Simulation summary

With PET-MAD-S 1.6 (machine-learned potential), we obtain for ZnAu2CaSr [No. 44] (uniaxial ε_[001] = +2%, ε_⊥ = 0) a lowest zone-center optical phonon frequency (negative if imaginary) of 52.44 cm^-1.

With GW (G0W0 from r2SCAN), we obtain for NbAl2LiO6 [No. 146] a calculated band gap of 5.75 eV.

Calculations on MgZnSe2 [P-4m2] (+0.75% shear strain between [100] and [001]) with PBEsol yield a strain energy E_s of 0.115 meV per atom and a shear stress σ_s of 0.197 GPa.

Calculations on ordered Sr0.5Ca0.5Bi2O4 [No. 8] with PET-OMAD-S+D3(BJ) (machine-learned potential) yield a V/N of 16.1 Å^3/atom.

With HISS, we obtain for Fe2YGeSi [No. 107] (remark: doubtful: it relaxed to a cell whose proportions differ from the given one's by over 8%; without LO-TO splitting) a highest Γ-point phonon frequency of 390 cm^-1.

With HSE06, we obtain for CoFeSc3Mg [No. 139] (remark: doubtful: the cells may be in different spin or electronic states, so their differences needn't come from the stated change) a density of electronic states g(E) within roughly 0.4 eV on either side of the Fermi level of 0.198 states/eV per atom and a highest zone-center phonon frequency of the computed cell of 334.4 cm^-1.

Calculations on Ir2ZnTe4 [No. 227] with LAK yield a calculated band gap of 0.76 eV.

With optB86b-vdW, we obtain for Pt2NbS3Se3 [No. 156] a calculated band gap of 0.00 eV.

With rigid-ion Morse (force field), we obtain for rutile GeO2 [P42/mnm] (+4.5% shear strain between [001] and [100]) a strain energy E_s of 10.04 meV per atom and a shear stress σ_s of 7.590 GPa.

With vdW-DF-C09, we obtain for CuAgO2 [No. 47] a density of electronic states g(E) within roughly 0.2 eV on either side of the Fermi level of 0.500 states/eV per atom, a mean carrier speed at the Fermi energy of 3.384 10⁵ m/s, a polarization-averaged intraband plasma energy of 3.588 eV and an orientationally averaged ρλ figure of merit of 13.97 10⁻¹⁶ Ω m².

Calculations on NaBHfO4 [No. 82] with RPA@r2SCAN yield an E_f of -2.84 eV/atom.

With LDA, we obtain for ordered GaP0.25Sb0.75 [No. 115] (remark: doubtful: it includes the strain energy of another functional's geometry) an E_f of -0.15 eV/atom.

Calculations on ordered Mg2PdGa0.5Al0.5 [No. 187] with SevenNet-l3i5 (machine-learned potential) yield an E_f of -0.49 eV/atom.

With PBEsol, we obtain for RhPtAl2 [Pmmm] a lowest zone-center optical phonon frequency (negative if imaginary) of 97.01 cm^-1.

Calculations on PdPt6Ti [No. 123] ((001) biaxial strain, ε = +1%) with PBEsol (remark: without LO-TO splitting) yield a highest Γ-point phonon frequency of 198 cm^-1.

Calculations on AlGaTi [No. 129] with MACE-MPA-0 (machine-learned potential) yield a lowest zone-center optical phonon frequency (negative if imaginary) of 87.54 cm^-1.